reaction Ta((CH3)3CN)(HN(CH3)2)(N(CH3)2)N* → Ta((CH3)3CN)(N(CH3)2)N* + HN(CH3)2* on N-terminated ε-TaN(10-11) | rev-vdW-DF2 | transition-state Ta–N bond length for the bond being broken 3.95 Å | magnitude of the TS imaginary frequency with the slab atoms held fixed 106 cm^-1 | net QTAIM charge on the adsorbate in the transition state -0.68 e | ZPVE correction to the forward barrier height -0.09 eV